otherwise clean Si(001)-2×1, band of the Si-H stretch of SiH bonded to Ge and two Si (one mode per cell) at the reacting site after the step SiH2* → SiH* + H* (bridging neighbouring atoms of two dimers in one row (Si and Ge)), 2.4 nm² cell / r2SCAN+rVV10 (remark: not checked against measurements; this method's intensities are noisy on Si and Ge, and weak ones by twofold or more; the product may have lower forms) / infrared band strength per cell for out-of-plane polarisation: 3.5 km/mol
β-Si3N4(0001) with surface densities of 6.0 nm⁻² for NH2 and 6.0 nm⁻² for NH, band of the rock of CH3 bonded to C (mixed with the C-C stretch of CH2 bonded to C and Si; C-C stretch of CH3 bonded to C; the lower in wavenumber of 2 such; one mode per cell) at the reacting site after the step N-H* + Si(nPr)Cl3 → N-Si(nPr)Cl2* + HCl, cell area 1.5 nm² / rev-vdW-DF2 (remark: not checked against measurements; the product may have lower forms) / infrared band strength per cell for out-of-plane polarisation: 0.0 km/mol
α-quartz SiO2(10-10) with 7.6 vicinal silanols per nm², band of the O-H stretch of hydrogen-bonded OH bonded to Si (5 modes per cell), cell area 1.3 nm² / rev-vdW-DF2 (remark: not checked against measurements) / infrared band strength per cell for out-of-plane polarisation: 4.2 km/mol